| Crystal | Symmetry | System | Method | Remark | Result |
|---|---|---|---|---|---|
| gallium arsenide (GaAs) | - | Mo_Ga defect, total magnetic moment 2 μB for q = +1 and 1 μB for q = 0 | r²SCAN | the spin is unsure | configuration coordinate displacement ΔQ for the +1/0 transition 1.07 amu^½ Å; maximum ionic displacement between the +1 and 0 charge states 0.03 angstrom |
| anatase (TiO2) | - | V_Ti defect, net spin moment: 2 μB for charge 0, 1 μB for charge -1, metastable defect configuration for charge 0 | HSE06 | one charge is never the lowest (negative U) | configuration coordinate displacement ΔQ for the 0/-1 transition 8.11 amu^½ Å; maximum ionic displacement between the 0 and -1 charge states 1.41 angstrom |
| 4H-SiC | P63mc | vacancy of Si next to interstitial O, on the quasi-cubic site of Si, net spin 1 μB at charge -1 and 0 μB at charge -2, in a metastable form at charge -1 | r²SCAN | the same atoms are lower as another defect | configuration coordinate displacement ΔQ for the -1/-2 transition 0.74 amu^½ Å; maximum ionic displacement between the -1 and -2 charge states 0.09 angstrom |
| cubic Y2O3 | - | Ti_Y defect, Y sublattice position coordinated by 6 O atoms, mean separation 2.28 Å, total spin magnetization 0 μB (charge state +1), 1 μB (charge state 0) | DD-r2SCAN | - | configuration coordinate displacement ΔQ for the +1/0 transition 1.63 amu^½ Å; maximum ionic displacement between the +1 and 0 charge states 0.14 angstrom |